DFT results

formula  case  method  remark  result
homogeneous gas-phase protolytic reaction between AlCl3 and N2H4 producing Al(NH2NH)Cl2 and HCl  -  PW6B95-D3(BJ)//ωB97X-D3(BJ)  -  reaction enthalpy at 298 K 39.9 kJ/mol
gas-phase abstraction Co(tmeda)Cl2 + H → Co(CH3N(CH2)CH2CH2N(CH3)CH3)Cl2 + H2  tmeda: tetramethylethylenediamine  ωB97M-V//ωB97X-D3(BJ)  this method missed its lab check on transition metals' reaction enthalpies; spin-contaminated  reaction enthalpy at 298 K -66.3 kJ/mol; Gibbs energy of reaction at 100 °C and 1 bar -70.1 kJ/mol; Gibbs energy of reaction at 200 °C and 1 bar -71.3 kJ/mol; Gibbs energy of reaction at 300 °C and 1 bar -72.7 kJ/mol; Gibbs energy of reaction at 400 °C and 1 bar -74.1 kJ/mol
gas-phase reaction Ge(iPr-amd)2 + H2O → Ge(OH)(iPr-amd) + HiPr-amd  iPr-amd: N,N'-diisopropylacetamidinato  ωB97M(2)//PBE0-D3(BJ)  not checked against measurements  reaction enthalpy at 298 K -16.6 kJ/mol
gas-phase reaction SiCl3(CH2CH2CH3) + SiH3OH → SiCl2(OSiH3)(CH2CH2CH3) + HCl  second reactant: a molecular model of a lone silanol, in its smallest model; surface modeled: silica  ωB97M-V//ωB97X-D3(BJ)  not checked against measurements  reaction enthalpy at 298 K -35.4 kJ/mol; Gibbs energy of reaction at 100 °C and 1 bar -28.0 kJ/mol; Gibbs energy of reaction at 200 °C and 1 bar -25.0 kJ/mol; Gibbs energy of reaction at 300 °C and 1 bar -22.0 kJ/mol; Gibbs energy of reaction at 400 °C and 1 bar -18.9 kJ/mol
the gas-phase ligand exchange SiH2Cl2 + SiH2I2 → SiHCl2I + SiH3I  -  PBE0-D3(BJ)//ωB97X-D3(BJ)  not checked against measurements  reaction enthalpy at 298 K 1.3 kJ/mol
gas-phase reaction Al(EtCp)Cl2 → AlCl2 + EtCp  -  RPBE//PBE0-D3(BJ)  not checked against measurements  reaction enthalpy at 298 K 257.2 kJ/mol
gas-phase reaction CH3CH2OH + cyclo[OSiH2OSiH2] → CH3CH2OSiH2OSiH2OH  second reactant: a molecular model of a siloxane ring of two Si; surface modeled: silica  PW6B95-D3(BJ)//ωB97X-D3(BJ)  not checked against measurements  reaction enthalpy at 298 K -124.1 kJ/mol
gas-phase reaction Mo(C6H6)(CO)3 → Mo(CO)3 + C6H6  -  r2SCAN+rVV10//PBE0-D3(BJ)  not checked against measurements  reaction enthalpy at 298 K 253.5 kJ/mol
gas-phase reaction HfI4 + SiH(OSiH3)3 → Hf(Si(OSiH3)3)I3 + HI  second reactant: a molecular model of a hydride; surface modeled: silica  PBE0-D3(BJ)//ωB97X-D3(BJ)  not checked against measurements; the new group bends back onto the metal, which a surface may not allow  reaction enthalpy at 298 K 183.0 kJ/mol
the gas-phase reaction SeH(NEt2) → SeH2 + EtN=CHMe  -  r2SCAN-D4//PBE0-D3(BJ)  not checked against measurements  reaction enthalpy at 298 K -1.5 kJ/mol
gas-phase reaction GaH2(NEtMe) → GaH3 + MeN=CHMe  -  ωB97M(2)//PBE0-D3(BJ)  not checked against measurements  reaction enthalpy at 298 K 129.8 kJ/mol
NH3 oxidative addition to [Ru(dmbd)(CO)2] forming [RuH(dmbd)(NH2)(CO)2] in the gas phase  dmbd: 2,3-dimethylbutadiene  PBE0-D3(BJ)//ωB97X-D3(BJ) (ωB97X-V for some structures)  the same calculation in ωB97M-V missed its lab check on transition metals' reaction enthalpies; a species has a lower, rearranged form  reaction enthalpy at 298 K 43.3 kJ/mol
gas-phase reaction AlH2(N(CH3)2) → AlH2(CH3NCH2) + H  -  rev-vdW-DF2//PBE0-D3(BJ)  not checked against measurements  reaction enthalpy at 298 K 366.1 kJ/mol
H + AlCl3 → HCl + AlCl2 (abstraction, gas phase)  -  PW6B95-D3(BJ)//ωB97X-D3(BJ)  -  reaction enthalpy at 298 K 47.6 kJ/mol
gas-phase reaction CH3C(CH2)NH2 → CH3C(CH2)NH + H  -  ωB97M-V//PBE0-D3(BJ)  -  reaction enthalpy at 298 K 374.9 kJ/mol
the gas-phase reaction cymene → cyclo[C(CH3)CHCHC(CHCH3)CHCH] + CH3  cymene: p-cymene  PBE0-D3(BJ)  -  reaction enthalpy at 298 K 305.1 kJ/mol; reaction entropy at 298 K and 1 bar 171 J/(mol K)
the gas-phase reaction SiH3(NiPr2) → SiH4 + iPrN=CMe2  -  r2SCAN-D4//PBE0-D3(BJ)  not checked against measurements  reaction enthalpy at 298 K 101.1 kJ/mol
ligand-exchange pathway from WF6 + TiCl4 to WClF5 + TiCl3F in the gas phase  -  ωB97M-V//ωB97X-D3(BJ)  not checked against measurements  reaction enthalpy at 298 K 15.0 kJ/mol; Gibbs energy of reaction at 100 °C and 1 bar 5.1 kJ/mol; Gibbs energy of reaction at 200 °C and 1 bar 2.3 kJ/mol; Gibbs energy of reaction at 300 °C and 1 bar -0.4 kJ/mol; Gibbs energy of reaction at 400 °C and 1 bar -3.2 kJ/mol
gas-phase reaction CF2CCHC(CF2)OH → CF2CCHC(CF2)O + H  -  rev-vdW-DF2//PBE0-D3(BJ)  -  reaction enthalpy at 298 K 333.4 kJ/mol
gas-phase reaction WOBr → WO + Br  -  r2SCAN-D4//PBE0-D3(BJ)  not checked against measurements; spin-orbit coupling is treated only roughly; a ground state's spin is unsure  reaction enthalpy at 298 K 423.7 kJ/mol
gas-phase reaction Zr(OMe)4 → ZrH(OMe)3 + HCHO  -  ωB97M-V//PBE0-D3(BJ)  not checked against measurements  reaction enthalpy at 298 K 249.1 kJ/mol; Gibbs energy of reaction at 298 K and 1 bar 202 kJ/mol; Gibbs energy of reaction at 500 K and 1 bar 166 kJ/mol; Gibbs energy of reaction at 700 K and 1 bar 129 kJ/mol
gas-phase ligand exchange WH2Cp2 + AlCl3 → WHCp2Cl + AlHCl2  -  PBE0-D3(BJ)//ωB97X-D3(BJ)  not checked against measurements  reaction enthalpy at 298 K 79.7 kJ/mol
gas-phase reaction PH2(tBu) → PH3 + Me2C=CH2  -  PBE0-D3(BJ)  not checked against measurements  reaction enthalpy at 298 K 91.9 kJ/mol; reaction entropy at 298 K and 1 bar 159 J/(mol K)
gas-phase reaction Ru(EtCp)2 + C6H5OH → Ru(OC6H5)(EtCp) + EtCpH  second reactant: a molecular model of a phenolic hydroxyl; surface modeled: an oxidised carbon mask, or a resist; EtCpH: 1-ethylcyclopentadiene  PW6B95-D3(BJ)//ωB97X-D3(BJ)  not checked against measurements; the new group bends back onto the metal, which a surface may not allow  reaction enthalpy at 298 K 225.2 kJ/mol
gas-phase reaction CoCp2 + NH3 → CoCp(NH2) + CpH  -  PBE0-D3(BJ)  not checked against measurements; a ground state's spin is unsure  reaction enthalpy at 298 K 118.0 kJ/mol; reaction entropy at 298 K and 1 bar 56 J/(mol K)
gas-phase reaction Se(SiMe3)2 + H2O → Se(SiMe3)(OH) + SiHMe3  -  ωB97M-V//PBE0-D3(BJ)  not checked against measurements  reaction enthalpy at 298 K 190.2 kJ/mol; Gibbs energy of reaction at 298 K and 1 bar 179 kJ/mol; Gibbs energy of reaction at 500 K and 1 bar 171 kJ/mol; Gibbs energy of reaction at 700 K and 1 bar 163 kJ/mol
ligand-exchange pathway from RhF6 + SiH2Cl2 to RhClF5 + SiH2ClF in the gas phase  -  CCSD(T)//ωB97X-D3(BJ)  not checked against measurements  reaction enthalpy at 298 K -91.7 kJ/mol
gas-phase reaction CH3CH2NHCH3 → CH3NH2 + C2H4  -  ωB97M(2)//PBE0-D3(BJ)  not checked against measurements  reaction enthalpy at 298 K 82.1 kJ/mol
gas-phase reaction As(iPr)3 → AsH(iPr)2 + propene  -  PBE0-D3(BJ)  not checked against measurements  reaction enthalpy at 298 K 97.4 kJ/mol; reaction entropy at 298 K and 1 bar 187 J/(mol K)
the gas-phase reaction SbBr3 + NH3 → SbBr2(NH2) + HBr  -  PBE0-D3(BJ)  not checked against measurements  reaction enthalpy at 298 K 82.7 kJ/mol; reaction entropy at 298 K and 1 bar 15 J/(mol K)
gas-phase reaction Al(CH3)BrCl → AlBrCl + CH3  -  r2SCAN+rVV10//PBE0-D3(BJ)  not checked against measurements  reaction enthalpy at 298 K 319.8 kJ/mol
gas-phase reaction Zn(C2H5)F → Zn(C2H5) + F  -  RPBE//PBE0-D3(BJ)  not checked against measurements  reaction enthalpy at 298 K 509.0 kJ/mol